First-principles data

Within AM05, Zr2WAu (#123) (remark: doubtful: it includes the strain energy of another functional's geometry) is found to have a heat of formation of -0.25 eV/atom.
La4HfZrO10 (#38) was studied in PBEsol, where its heat of formation equals -3.53 eV/atom.
La3YAu4Si4 (#12) was studied in r2SCAN, where its heat of formation equals -0.93 eV/atom.
LiScRhSb (#216) was studied in r2SCAN+rVV10, where its heat of formation equals -0.94 eV/atom.
Within PBEsol, CaLaY2Te4 (Imma) (Imma order with 46% unlike pairs) is found to have a heat of formation of -1.50 eV/atom.
PdSi2 (#58) was studied in LDA (remark: doubtful: it includes the strain energy of another functional's geometry), where its heat of formation equals -0.31 eV/atom.
Na6CrS4 (P63mc) was studied in PET-OMat-S (machine-learned potential), where its heat of formation equals -0.94 eV/atom.
Within HSE06, CoRuNi4Zn2C2 (#139) is found to have a heat of formation of -0.01 eV/atom.
As4SeO7 (#2) was studied in rev-vdW-DF2, where its heat of formation equals -1.04 eV/atom.
Within OFR2, Hf2TiPd4As4 (#6) (remark: doubtful: it includes the strain energy of another functional's geometry) is found to have a heat of formation of -0.79 eV/atom.
Pb2CdSSe2 (#107) was studied in PET-OMAD-S (machine-learned potential), where its heat of formation equals -0.50 eV/atom.
Within HSE06, InAl3PBi3 (#25) (remark: doubtful: it includes the strain energy of another functional's geometry) is found to have a heat of formation of -0.13 eV/atom.
MgSnZn4O6 (#143) was studied in HSE06 (remark: doubtful: it includes the strain energy of another functional's geometry), where its heat of formation equals -1.64 eV/atom.
Within r2SCAN, Zr2NbNi4Si4 (#44) is found to have a heat of formation of -0.83 eV/atom.
Within PBE+U, Rb2CrV4O13 (C2) is found to have a heat of formation of -2.30 eV/atom.
Within vdW-DF2, NaBaCoH6 (#216) is found to have a heat of formation of -0.42 eV/atom.
Within PET-OMAD-S (machine-learned potential), HfV2C2 (C2/m) (C2/m order) is found to have a heat of formation of -0.58 eV/atom.
Within N12, Ba2Al3GaSe8 (#6) is found to have a heat of formation of -1.17 eV/atom.
FeCo2Sn (#123) was studied in r2SCAN, where its heat of formation equals -0.02 eV/atom.
Zr4CrCN4 (#44) was studied in N12 (remark: doubtful: it includes the strain energy of another functional's geometry), where its heat of formation equals -1.24 eV/atom.
Within PBEsol, Ti5AgIn4 (#123) is found to have a heat of formation of -0.17 eV/atom.
Within WC, TaRuGe (#187) is found to have a heat of formation of -0.34 eV/atom.
Hf6ScGaN (#156) was studied in WC (remark: doubtful: it includes the strain energy of another functional's geometry), where its heat of formation equals -0.47 eV/atom.
PbGeP2 (#122) was studied in r2SCAN, where its heat of formation equals 0.08 eV/atom.
ordered Ba0.25Ca0.75Se (#74) was studied in LDA (remark: doubtful: it includes the strain energy of another functional's geometry), where its heat of formation equals -2.01 eV/atom.
Within HSE06, BaAuCdGe2 (#119) (remark: doubtful: it includes the strain energy of another functional's geometry) is found to have a heat of formation of -0.45 eV/atom.
Within r2SCAN, AuCu3 (#25) is found to have a heat of formation of 0.01 eV/atom. Experiment gives AuCu3 (phase not stated) a formation enthalpy of -0.0712 eV/atom (298 K).
Sr2InBi5 (#139) (started as Fmmm) was studied in r2SCAN, where its heat of formation equals -0.47 eV/atom.
Within r2SCAN, Rb2LiAsF6 (#225) is found to have a heat of formation of -2.71 eV/atom.
Within r2SCAN, W2Ge3 (#12) is found to have a heat of formation of 0.28 eV/atom.
Within HSE06, CaNi3SiGe3O12 (#148) is found to have a heat of formation of -1.87 eV/atom.
KNaBi2Ti4O12 (#38) was studied in HSE06, where its heat of formation equals -2.55 eV/atom.